At the HSE06 on r2SCAN geometries level, an O atom (neighbours Ga at 1.83 Å (which has 3 O), Ga at 1.92 Å (5 O), In at 2.17 Å (5 O); 2.92 Å from the defect) at an O vacancy holding one H (charge 0; as H on metal; the missing O was bonded to 1 Ga and 3 Zn; nearest metals Zn at 1.7 Å, Zn at 1.9 Å, Ga at 2.1 Å, Zn at 2.2 Å and In at 3.4 Å) in InGaZnO₄ in the amorphous phase (remark: a learned potential made the glass; it may ionize in a larger cell; this form is never the stable one in HSE06) shows a spin-up minus spin-down s-electron count in the atomic PAW sphere of 0.005 electrons and a p spin population ρp inside the atom's PAW sphere of 0.027 electrons.
At the PBEsol on HSE06 geometries level, a W dopant on a Ga site in β-gallium(III) oxide in C2/m (charge 0, spin 3/2, on the Ga site with 6 O at a mean 2.00 Å, about Cs symmetry, nucleus: Ga with 4 O at 1.83 to 1.87 Å, 3.43 Å from the atom with the most spin, mean of 2 alike) shows a ⁶⁹Ga quadrupole coupling constant of 15.6 MHz and a Voronoi spin population of the atom of 0.005 electrons.
At the r2SCAN with HSE06 band edges level, Ir on Y's site in YAG (Y3Al5O12) in Ia-3d (remark: spin-orbit coupling matters here, and is left out; less sure for a partly filled d or f shell; the host's gap may be too narrow) shows a (-/2-) CTL above the VBM of 4.15 eV and a (-/2-) CTL below the CBM of 2.10 eV.
According to r2SCAN ΔSCF on r2SCAN+rVV10 geometries, a surface Al atom (bonded to 3 N, and to Cl of the adsorbate; 1.7 Å below the adsorbate-free surface's top heavy atom; one of 2 alike) beside intact adsorbed ZrCl4 on AlN(0001), with three F for every four top Al atoms (coverage 1.00 per nm²) (remark: its lab check passed, but had no case like this; the slab has an unscreened polarization field; the slab's own field lowers the top's lines by roughly 0.55 eV against the substrate's; a bond of the surface opens) has an Al 2p3/2 core-level shift with respect to the substrate line of 0.30 eV and an Al 2p3/2 CLS in the initial-state approximation, relative to the substrate peak of 0.23 eV.
According to r2SCAN+rVV10, SrO-ended tetragonal SrTiO₃(001) after HCl adsorption at 7.4 per nm² on the bare surface (A = 1.21 nm² per surface cell) (remark: a rebuilt layer, which a real surface needn't reach; from a provisional projection) has an average Cl-Sr ICOHP for added Cl bonded to 2 Sr (at least one of them more than 0.6 Å above the Cl) of -1.11 eV and an average ICOBI-derived bond order between added Cl and its bonded Sr neighbors (2 in all, at least one more than 0.6 Å above it) of 0.16.
According to r2SCAN with HSE06 band edges, a Co interstitial defect in hafnon (hafnium orthosilicate) (under the most favourable growth conditions for the dopant, Δμ_Co = 0 eV relative to the elemental phase) (remark: a lower state may be missing; not checked against measurements) has a defect formation energy E^f for a mid-gap Fermi level of 3.23 eV.
According to r2SCAN+rVV10, the reaction HI(g) → I(surface) + 1/2 H2(g) on initially bare W(110), after adsorbing 1.2 I per nm² (0.85 nm² cell) (remark: this method missed its lab check) has a mean ΔE_rxn from zero up to this coverage of -2.71 eV.
At the PBEsol ΔSCF on r2SCAN+rVV10 geometries level, a surface Rh atom (bonded to 9 Rh, and to Mo of the adsorbate; level with the adsorbate-free surface's top heavy atom) beside intact adsorbed MoOCl4 on adsorbate-free Rh(111) (adsorbed at an areal density of 1.01/nm²) (remark: its lab check passed, but had no case like this; at best metastable, as a reacted form is lower) shows a Rh 3d5/2 BE (vs. EF, one-point calibration to experiment) of 306.60 eV and a Rh 3d5/2 core-level shift with respect to the substrate line of -0.62 eV.